Formula & Symmetry & Functional & Hole mass (harmonic mean over directions) [m_e] \\
\hline
Ta$_3$SbO$_{10}$ & Pm & LDA & 2.163 \\